Sb substituting for O at an IDB*-type inversion domain boundary on (10-10) in hexagonal zinc oxide (ZnO) (space group P6$_{3}$mc, no. 186) (charge -1) was studied in r²SCAN, where its Bader charge of Sb (on the site nearest the fault plane) equals -0.68 e, its distance from Sb to its nearest atom (on the site nearest the fault plane) equals 2.425 Å, its Bader charge of Sb (far from the fault) equals -0.65 e and its distance from Sb to its nearest atom (far from the fault) equals 2.432 Å. an interstitial Sb atom in OSG (SiCOH) with two methyl groups per three Si atoms (charge +2, mean over cells' lowest sites) was studied in r²SCAN (remark: the glass is a bond-switching model), where its Bader charge of Sb equals 1.37 e and its net spin moment equals 1 μB. Within r²SCAN, Sb interstitial in a-SiO$_{2}$ (charge 0, mean over cells' lowest sites) (remark: a learned potential made the glass) is found to have a Bader charge of Sb of 0.42 e and a net spin moment of 2 μB. Within r²SCAN, substitutional Sb on the W site at the maximum of the generalized stacking fault energy (GSFE) curve for 1/2[1-11] slip on the (110) plane in cubic tungsten (W) (space group Im-3m, no. 229) is found to have a Bader charge of Sb (on the site nearest the fault plane) of -0.37 e, a distance from Sb to its nearest atom (on the site nearest the fault plane) of 2.788 Å, a Bader charge of Sb (far from the fault) of -0.35 e, a distance from Sb to its nearest atom (far from the fault) of 2.802 Å and a relaxation volume (far from the fault) of 3.2 Å³. Sb on Se's site at the coherent twin boundary on (111) in ZnSe (space group F-43m) (a rotation twin, charge -1) was studied in r²SCAN, where its Bader charge of Sb (on the site nearest the fault plane) equals -0.51 e, its distance from Sb to its nearest atom (on the site nearest the fault plane) equals 2.505 Å, its Bader charge of Sb (far from the fault) equals -0.51 e and its distance from Sb to its nearest atom (far from the fault) equals 2.504 Å. Within r²SCAN+rVV10, one Sb atom on free-standing monolayer h-BN with a Stone-Wales defect (where it lands from below) (remark: the atom heals the defect) is found to have a Bader charge of Sb of 0.01 e, a Hirshfeld moment of Sb of 0.86 μB, a net spin moment of 1 μB and a shortest Sb-N distance of 2.38 Å. one Sb atom on free-standing monolayer 1T-PtSe2 with one Pt vacancy (where it lands from above) was studied in r²SCAN+rVV10, where its Bader charge of Sb equals 0.53 e, its Hirshfeld moment of Sb equals 0.52 μB, its net spin moment equals 1 μB and its shortest Sb-Se distance equals 2.56 Å. Within r²SCAN (VASP), Sb substituting for In at an intrinsic stacking fault (ISF) on (111) in cubic indium arsenide (InAs) (space group F-43m, no. 216) (charge 0) is found to have a Bader charge of Sb (on the site nearest the fault plane) of 0.6 e, a shortest Sb-As distance (on the site nearest the fault plane) of 2.782 Å, a displacement of Sb off its site (on the site nearest the fault plane) of 0.02 Å, a Bader charge of Sb (far from the fault) of 0.6 e, a shortest Sb-As distance (far from the fault) of 2.774 Å and a displacement of Sb off its site (far from the fault) of 0.01 Å. Sb substituting for N at an intrinsic stacking fault (ISF) on (111) in cubic gallium nitride (GaN) (space group F-43m, no. 216) (charge 0) was studied in r²SCAN, where its Bader charge of Sb (on the site nearest the fault plane) equals -0.71 e, its distance from Sb to its nearest atom (on the site nearest the fault plane) equals 2.369 Å, its Bader charge of Sb (far from the fault) equals -0.67 e, its distance from Sb to its nearest atom (far from the fault) equals 2.363 Å and its relaxation volume (far from the fault) equals 24.5 Å³. A Sb atom (bonded to 3 Cl, and to Cu of the surface) of intact adsorbed SbCl3 on clean Cu(111) (coverage 1.14 per nm²) was studied in r²SCAN on r²SCAN+rVV10 geometries (remark: at best metastable, as a reacted form is lower), where its Bader charge of Sb (ground state) equals 1.41 e, its Bader charge of Sb (with the core hole, counting its charge) equals 1.17 e and its adsorbate's gain of Bader electrons with the core hole (which overstates the charge transfer) equals 1.08. one antimony atom on free-standing graphene with a six-atom hole (one ring) whose 6 rim atoms each carry one hydrogen atom (where it lands) was studied in r²SCAN+rVV10, where its Bader charge of Sb equals 0.06 e, its Hirshfeld moment of Sb equals 2.75 μB, its net spin moment equals 3 μB, its shortest Sb-H distance equals 3.34 Å and its shortest Sb-C distance equals 3.92 Å. Within r²SCAN, Sb on Au's site at the top of the slip by 1/6[11-2] on (111) in Au (space group Fm-3m) is found to have a Bader charge of Sb (on the site nearest the fault plane) of 0.66 e, a distance from Sb to its nearest atom (on the site nearest the fault plane) of 2.892 Å, a Bader charge of Sb (far from the fault) of 0.67 e, a distance from Sb to its nearest atom (far from the fault) of 2.953 Å and a relaxation volume (far from the fault) of 7.2 Å³.